cubic Ti3Fe5 [Im-3m, #229] / EAM (force field) / volume: 13 Å³ per atom
beta-CoAl, at 6 gigapascals / DFT-PBE / volume: 11 Å³ per atom
trigonal SnSi2Ge3 [P3m1, #156], uniaxial strain ε = -0.5% along [0001] / GFN1-xTB (tight binding) / volume: 25 Å³ per atom
rhombohedral AlBSb2 [R3m, #160], at 3 gigapascals / MACE-MPA-0 (machine-learned potential) / volume: 23 Å³ per atom